At the DD-RSH-CAM level, Mo on Sr's site in cubic SrTiO3 (Pm-3m) shows a nearest-neighbour Mo–O distance, charge state +1 of 1.98 angstrom and an off-center displacement of Mo (charge state +1) of 0.90 angstrom.